Computed values

Task: estimate the PET-OMat-S (machine-learned potential) result for tetragonal LaTi2AlC (No. 123).
Answer: volume 19 Å³ per atom

Q: What does HSE06+D3 give for hexagonal boron tribromide (No. 176) (at 3 GPa)?
A: The theoretical smallest direct gap is 4.849 eV.

Task: estimate the PET-MAD-S 1.6 (machine-learned potential) result for cubic CaMgZnAl (No. 216).
Answer: volume 21 Å³ per atom

Task: estimate the GGA-PBEsol result for monoclinic AgHg2InSeS3 (No. 8).
Answer: formation energy -0.3 eV per atom

Q: What does r²SCAN give for tetragonal MnMg3Se4 (No. 111)?
A: The mean electron effective mass is 0.30 electron masses.

Q: What does GGA-PBEsol give for trigonal PbPtWO6 (No. 149)?
A: The elastic constant C13 is 72.64 GPa, the elastic constant C33 is 95.58 GPa, the elastic constant C44 is 40.86 GPa, the Poisson's ratio (Hill average) is 0.328, the longitudinal speed of sound in a polycrystal is 4.157 km/s and the transverse speed of sound in a polycrystal is 2.101 km/s.

Task: estimate the PET-MAD-S 1.6+D3(BJ) (machine-learned potential) result for SrHfF6 (R-3m) (remark: doubtful: the cell is unstable against strain in DFT).
Answer: bulk modulus 66 GPa

Task: estimate the r²SCAN result for orthorhombic Li2GeSe3 (No. 44) (-1% biaxial strain in the (001) plane).
Answer: lowest optical phonon at the zone centre (negative if imaginary) 48.76 cm⁻¹

Task: estimate the HSE result for orthorhombic TiGeO4 (No. 65) (at 5 GPa).
Answer: theoretical smallest direct gap 2.925 eV

Q: What does r²SCAN give for tetragonal Ta2Ag (No. 129) (remark: without LO-TO splitting)?
A: The highest zone-center phonon frequency is 183 cm⁻¹.

Q: What does GGA-PBEsol give for B3 beryllium telluride (-0.5% uniaxial strain along [001])?
A: The energy relative to the unstrained cell is 0.140 meV/atom and the uniaxial stress, positive in tension is -0.381 GPa.

Q: What does MACE-MPA-0 (machine-learned potential) give for hexagonal Ti4O2PSe (No. 187)?
A: The shear modulus (Hill average) is 73.02 GPa, the Young's modulus (Hill average) is 195.3 GPa, the elastic constant C11 is 268.1 GPa, the elastic constant C12 is 146.9 GPa, the elastic constant C13 is 171.7 GPa and the elastic constant C33 is 293.6 GPa.

Task: estimate the HSE result for geikielite (MgTiO3) (R-3) (-3% uniaxial strain along [0001]).
Answer: theoretical smallest direct gap 5.285 eV
As measured, unstrained MgTiO3 (geikielite, R-3) has a band gap of 3.7 eV.

Q: What does r²SCAN give for hexagonal Cd2MnS3 (No. 186) (remark: not the ground state)?
A: The volume is 24 Å³ per atom.

Q: What does r²SCAN give for TlInTi2O7 (C2)?
A: The mean electronic relative permittivity is 4.563 and the long-wavelength refractive index (mean over directions) is 2.136.

Q: What does HSE give for stannite CuMn2InSe4 (-2.25% biaxial strain in the (001) plane, other dimensions held)?
A: The theoretical smallest direct gap is 2.017 eV, the largest spin moment on one atom is 4.462 μB, the energy relative to the unstrained cell is 9.269 meV/atom and the mean in-plane stress, positive in tension is -2.753 GPa.